DFT results

BaNi2Sn (Pmmn) by DFT-r2SCAN (remark: metallic, and in good metals electrons carry most of the heat) -> bulk-to-shear modulus ratio 2.68, longitudinal acoustic velocity 3.58 km s⁻¹, speed of sound (transverse waves) 1.79 km s⁻¹, Debye sound velocity vD 2.00 km s⁻¹, Debye temperature 209 K, minimum lattice contribution to the thermal conductivity 0.49 W/m-K